PET-OMAD-S (machine-learned potential) gives a neutral Al-on-Y antisite in D019 YAl3 in P63/mmc (24-atom cell, Y-rich) an energy of formation of 3.12 eV. r²SCAN gives neutral antisite germanium on the silicon sublattice (Ge_{Si}) in GeSi2C2Sn in #119 (vs. pure elements, 30 atoms/cell) an energy of formation of 0.49 eV. GGA-PBEsol predicts that a neutral tellurium monovacancy (V_{Te}) (next to 3 Ga and 1 Li) in lithium gallium telluride (LiGaTe2) in #160 (vs. pure elements, 28 atoms/cell) has an energy of formation of 2.93 eV. PET-OMat-S (machine-learned potential) gives neutral antisite silicon on the magnesium sublattice (Si_{Mg}) (site 2 of 2) in Mg2SnSiN4 in #82 (vs. pure elements, 40 atoms/cell) an energy of formation of 1.91 eV. GGA-PBEsol predicts that a neutral silicon monovacancy (V_{Si}) (site 3 of 8) in ordered Ge0.0625Si0.9375 in #38 (32-atom simulation cell, Ge-rich chemical potentials) has an energy of formation of 3.07 eV. r²SCAN predicts that neutral antisite aluminum on the indium sublattice (Al_{In}) in InBAlAs3 in #44 (vs. pure elements, 30 atoms/cell) (remark: doubtful: it includes the strain energy of another functional's geometry) has an energy of formation of -0.80 eV. PBE+D3 gives a neutral Na vacancy (10-fold site) in Ag3Na5O4 in I4/mmm (24-atom cell, from the pure elements) (remark: doubtful: it includes the strain energy of another functional's geometry) an energy of formation of 2.30 eV. GGA-PBEsol gives a neutral nickel monovacancy (V_{Ni}) (site 3 of 3) in HfZrNi2Al2 in #189 (vs. pure elements, 36 atoms/cell) an energy of formation of 1.76 eV. PET-OMAD-S (machine-learned potential) predicts that a neutral antimony monovacancy (V_{Sb}) (site 1 of 2) in AuAlSb4O12 in #10 (vs. pure elements, 36 atoms/cell) has an energy of formation of 5.04 eV. vdW-DF-cx predicts that neutral antisite tin on the germanium sublattice (Sn_{Ge}) (site 1 of 2) in SnGeSiN4 in #6 (vs. pure elements, 28 atoms/cell) (remark: doubtful: it includes the strain energy of another functional's geometry) has an energy of formation of 1.56 eV. rVV10 predicts that a neutral molybdenum monovacancy (V_{Mo}) (next to 4 S and 2 Se) in ordered MoS1.5Se0.5 in #6 (vs. pure elements, 36 atoms/cell) has an energy of formation of 5.93 eV. r²SCAN predicts that a neutral iron monovacancy (V_{Fe}) in MnFePd6 in #225 (vs. pure elements, 32 atoms/cell) (remark: doubtful: it includes the strain energy of another functional's geometry) has an energy of formation of 2.04 eV. GGA-PBEsol predicts that a neutral carbon monovacancy (V_{C}) (next to 1 Hf and 3 Si) in HfSiC2 in #156 (vs. pure elements, 32 atoms/cell) (remark: doubtful: it includes the strain energy of another functional's geometry) has an energy of formation of 1.68 eV. GGA-PBEsol gives a neutral gallium monovacancy (V_{Ga}) in ordered Ga0.5Al0.5N in #156 (vs. pure elements, 36 atoms/cell) an energy of formation of 7.80 eV. rev-vdW-DF2 gives a neutral Sb interstitial in Ge2SbAsTe5 in P3m1 (36-atom cell, from the pure elements) an energy of formation of 1.62 eV. PBE+D3 predicts that neutral antisite silicon on the carbon sublattice (Si_{C}) (next to 3 Ge and 1 Si) in Si2CGe in #160 (vs. pure elements, 32 atoms/cell) (remark: doubtful: it includes the strain energy of another functional's geometry) has an energy of formation of -0.16 eV.